r²SCAN+U, harmonic run on monoclinic perovskite BiMnO3 in C2/c (remark: with Born charges and ε∞ in PBEsol+U) finished: highest phonon at Γ with LO-TO splitting = 607 cm⁻¹
revPBE run on wolframite-type MgWO4 in P2/c finished: highest phonon at Γ with LO-TO splitting = 875 cm⁻¹
BLYP run on rock-salt MgS in Fm-3m finished: highest phonon at Γ with LO-TO splitting = 377 cm⁻¹, LO phonon at Γ = 377 cm⁻¹ [measured: zone-centre LO phonon = 430 cm⁻¹ (NaCl type)]
r2SCAN run on hexagonal CuS (remark: the same as without the splitting, since it is a metal in r²SCAN) finished: highest phonon at Γ with LO-TO splitting = 450 cm⁻¹
revPBE run on orthorhombic YFeO3 finished: highest phonon at Γ with LO-TO splitting = 544 cm⁻¹
LDA run on tenorite (CuO) (remark: the same as without the splitting, since it is a metal in LDA) finished: highest phonon at Γ with LO-TO splitting = 560 cm⁻¹
BEEF-vdW run on URu2Si2 in I4/mmm (remark: the same as without the splitting, since it is a metal in BEEF-vdW) finished: highest phonon at Γ with LO-TO splitting = 423 cm⁻¹
PBE+D3 run on perovskite KCoF3 in Pm-3m finished: highest phonon at Γ with LO-TO splitting = 479 cm⁻¹